DFT results

| Formula | Functional | Result |
|---|---|---|
| S-decorated Mo Σ5(310) grain boundary (one S atom in each of interstitial voids 1 and 2) | PET-MAD (a learned potential) | segregation energy per defect -2.13 eV; boundary energy -2.70 J/m²; excess volume 1.78 Å |
| sample 2 of the Si₀.₅Ge₀.₅/amorphous Ti₀.₆₂(Si,Ge)0.38 junction with Si replaced by Sb at site 3 of plane 2 (neighbour shell of 1 Ti, 2 Ge and 2 Si) | HSE06 with spin–orbit coupling | segregation energy from the bulk -1.64 eV; shift of the electron barrier -0.0148 eV |
| oxygen on a monolayer of Pt on Au(111) | BEEF-vdW (Quantum ESPRESSO) | O adsorption energy at 1/4 ML -1.52 eV; O adsorption energy from 1/4 to 1/2 ML -0.871 eV; O adsorption energy from 1/2 to 1 ML 0.417 eV; change in work function at 1/4 ML -0.01 eV; upright O vibration at 1/4 ML 384 cm⁻¹ |
| C migration along Si¹⁺–O–Si⁴⁺ at the Si(110)/SiO₂ interface (model A, crossing 28, Si–O–Si angle 150°) | PET-MAD (a learned potential) | formation energy relative to the atom in crystalline Si 3.01 eV; energy change in the hop 0.0562 eV |